First-principles data

Compound & Case & Functional & Remark & Energy change from the bare film (per pair of charges put on the faces, negative if favorable) [eV] \\
\hline
free-standing wurtzite (P6_3mc) ZnO(0001) slab with 2 cation layers & 2×2 cell, with 1 × (O²⁻ added on the positive face and O²⁻ taken off on the negative face) per 36 Å² cell, faces named by its polarization as cut & HSE06 on r2SCAN+rVV10 geometries & not checked against measurements; the film left that phase as it relaxed, and what it became depends on the search; the phase may yet survive in DFT; rough, as the bare film leaves this phase & -0.060 \\